Calculated properties

- HfZr2Fe2Pd2As4 (Pm): DFT (r2SCAN) log moment slope with log volume 1.20, hydrostatic bulk modulus 122 GPa
- MnHf3Se8 (R-3m): r2SCAN+rVV10 log moment slope with log volume 0.09, hydrostatic bulk modulus 26.7 GPa
- La2Ga2Al (C2/m): DFT (r2SCAN) log moment slope with log volume 0.22, hydrostatic bulk modulus 55.6 GPa
- L12 Ni3Ga: DFT (r2SCAN) log moment slope with log volume 1.02, hydrostatic bulk modulus 203 GPa
- Zr3Mn8In (P3m1): DFT (r2SCAN) log moment slope with log volume 1.19, hydrostatic bulk modulus 77.0 GPa
- Hf3V8In (R3m): DFT (r2SCAN) log moment slope with log volume 4.11, hydrostatic bulk modulus 112 GPa
- TiNiRh4Zn2 (P4/mmm): DFT (r2SCAN) log moment slope with log volume 0.98, hydrostatic bulk modulus 212 GPa
- HoFe2Si2 (I4/mmm): DFT (r2SCAN) (remark: 4f moments left out) log moment slope with log volume 0.72, hydrostatic bulk modulus 130 GPa
- ScFeNiP2 (I-4m2): DFT (r2SCAN) log moment slope with log volume 2.03, hydrostatic bulk modulus 158 GPa
- FePdAs (P21/m): DFT (r2SCAN) log moment slope with log volume 1.01, hydrostatic bulk modulus 126 GPa
- Fe5As (Cmmm): DFT (r2SCAN) log moment slope with log volume 0.75, hydrostatic bulk modulus 137 GPa
- Hf3Cr2Ga6 (Pmmn): DFT (r2SCAN) log moment slope with log volume 1.27, hydrostatic bulk modulus 111 GPa
- FeRu5Al4 (P4/mmm): DFT (r2SCAN) log moment slope with log volume 0.97, hydrostatic bulk modulus 224 GPa
- MnCo4Ga3 (Pmmm): DFT (r2SCAN) log moment slope with log volume 1.46, hydrostatic bulk modulus 168 GPa
- CePtGa3 (I4mm): DFT (r2SCAN) log moment slope with log volume 1.03, hydrostatic bulk modulus 93.8 GPa
- AgCu7F12 (Im-3): DFT (r2SCAN) log moment slope with log volume 0.04, hydrostatic bulk modulus 100 GPa
- MnPd4Ag3 (I4/mmm): DFT (r2SCAN) log moment slope with log volume 0.06, hydrostatic bulk modulus 137 GPa
- Sr6CoRu2O12 (C2/m): r2SCAN+U log moment slope with log volume 0.19, hydrostatic bulk modulus 125 GPa
- Ca3Ni2Pd7 (R-3m): DFT (r2SCAN) log moment slope with log volume 1.54, hydrostatic bulk modulus 111 GPa
- La3Y2Mg3 (Immm): DFT (r2SCAN) log moment slope with log volume 8.40, hydrostatic bulk modulus 34.3 GPa
- ZnNiCrO4 (Imma): r2SCAN+U log moment slope with log volume 0.32, hydrostatic bulk modulus 192 GPa
- V8Zn (I4/mmm): DFT (r2SCAN) log moment slope with log volume 12.7, hydrostatic bulk modulus 132 GPa
- Sc6FeP2 (Pmc21): DFT (r2SCAN) log moment slope with log volume 1.62, hydrostatic bulk modulus 82.5 GPa
- CaFeBN (P4/nmm): DFT (r2SCAN) log moment slope with log volume 1.04, hydrostatic bulk modulus 122 GPa